Simulation summary

B₂Te₅ in I4/m was studied in PET-OMat-S (machine-learned potential), where its incompressibility equals 27 GPa.